| formula | theory | shortest distance across [Å] | interface dipole [eV] |
|---|---|---|---|
| orthorhombic Sr₂Ge(100)/cubic Si(100) | r²SCAN+rVV10 | 2.36 | -2.39 |